C2/m β-Ga2O3 as a free-standing (100) film of 6 cation layers, Miller indices based on a 12.2 × 3.0 × 5.8 Å unit cell, relaxed in-plane lattice constants, areas taken before relaxation, unpassivated by r2SCAN+rVV10 (remark: this method missed its lab check) → cation layer 1–2 spacing change vs. bulk (layer 1 at surface, avg. of both sides) 0.6 %, cation layer 2–3 spacing change vs. bulk (layer 1 at surface, avg. of both sides) 0.3 %, cation layer 3–4 spacing change vs. bulk (layer 1 at surface, avg. of both sides) 0.7 %
a free-standing (101) film of 6 cation layers cut from rutile (P42/mnm) TiO2, 2×1 cell, with 2 HF taken up on each face per 50 Å² cell by r2SCAN+rVV10 (remark: not checked against measurements) → cation layer 1–2 spacing change vs. bulk (layer 1 at surface, avg. of both sides) -1.3 %, cation layer 2–3 spacing change vs. bulk (layer 1 at surface, avg. of both sides) 1.8 %, cation layer 3–4 spacing change vs. bulk (layer 1 at surface, avg. of both sides) -1.4 %
unsupported (011) nanosheet comprising 8 cationic layers of orthorhombic Pca21-Hf0.5Zr0.5O2, polar direction c, Hf/Zr/Hf/Zr plane sequence, each surface loses 3 O per 37 Å² cell and gains 2 F per O lost by r2SCAN+rVV10 (remark: not checked against measurements) → cation interlayer relaxation Δd_1,2 vs. bulk (counted from the P+ surface) -11.4 %, cation interlayer relaxation Δd_2,3 vs. bulk (counted from the P+ surface) 7.4 %, cation interlayer relaxation Δd_3,4 vs. bulk (counted from the P+ surface) 2.4 %, cation interlayer relaxation Δd_4,5 vs. bulk (counted from the P+ surface) 0.5 %, cation interlayer relaxation Δd_5,6 vs. bulk (counted from the P+ surface) -0.2 %, cation interlayer relaxation Δd_6,7 vs. bulk (counted from the P+ surface) 2.1 %
unsupported (111) nanosheet comprising 10 cationic layers of orthorhombic Pca21-ZrO2, polar axis along c, 4 H2O adsorbed on each surface and 1 H⁺ transferred from the positive to the negative surface per 46 Å² cell by r2SCAN+rVV10 (remark: not checked against measurements) → cation interlayer relaxation Δd_1,2 vs. bulk (counted from the P+ surface) -0.6 %, cation interlayer relaxation Δd_2,3 vs. bulk (counted from the P+ surface) -0.3 %, cation interlayer relaxation Δd_3,4 vs. bulk (counted from the P+ surface) -0.1 %, cation interlayer relaxation Δd_4,5 vs. bulk (counted from the P+ surface) 0.0 %, cation interlayer relaxation Δd_5,6 vs. bulk (counted from the P+ surface) 0.0 %, cation interlayer relaxation Δd_6,7 vs. bulk (counted from the P+ surface) 0.0 %
isolated HfO2(100) slab of 12 cation layers cleaved from the bulk polar orthorhombic Pmn21 phase, Miller indices referred to a 3.4 × 5.1 × 3.8 Å cell, clean surface by r2SCAN+rVV10 (remark: this method missed its lab check) → cation layer 1–2 spacing change vs. bulk (layer 1 at surface, avg. of both sides) -20.8 %, cation layer 2–3 spacing change vs. bulk (layer 1 at surface, avg. of both sides) 12.9 %, cation layer 3–4 spacing change vs. bulk (layer 1 at surface, avg. of both sides) -6.3 %, cation layer 4–5 spacing change vs. bulk (layer 1 at surface, avg. of both sides) 3.6 %, cation layer 5–6 spacing change vs. bulk (layer 1 at surface, avg. of both sides) -2.3 %, cation layer 6–7 spacing change vs. bulk (layer 1 at surface, avg. of both sides) 1.9 %
unsupported (10-10) nanosheet of 6 cation layers taken from the wurtzite polymorph of ZnO (P6_3mc), double-sided adsorption, 1 NH3 per side per (2×1) cell of 34 Å² by r2SCAN+rVV10 (remark: not checked against measurements; sensitive to the arrangement of H) → percentage change from bulk in the separation of cation layers 1 and 2 (labelled from the surface whose vacuum level is higher) -2.2 %, percentage change from bulk in the separation of cation layers 2 and 3 (labelled from the surface whose vacuum level is higher) -0.3 %, percentage change from bulk in the separation of cation layers 3 and 4 (labelled from the surface whose vacuum level is higher) -0.1 %, percentage change from bulk in the separation of cation layers 4 and 5 (labelled from the surface whose vacuum level is higher) -0.3 %, percentage change from bulk in the separation of cation layers 5 and 6 (labelled from the surface whose vacuum level is higher) -2.2 %
a free-standing (10-10) film of 8 cation layers cut from α (corundum, R-3c) Al2O3, indexed on a 4.8 × 4.8 × 13.0 Å cell, bare by r2SCAN+rVV10 (remark: this method missed its lab check) → cation layer 1–2 spacing change vs. bulk (layer 1 at surface, avg. of both sides) -0.1 %, cation layer 2–3 spacing change vs. bulk (layer 1 at surface, avg. of both sides) 7.7 %, cation layer 3–4 spacing change vs. bulk (layer 1 at surface, avg. of both sides) -4.5 %, cation layer 4–5 spacing change vs. bulk (layer 1 at surface, avg. of both sides) 5.0 %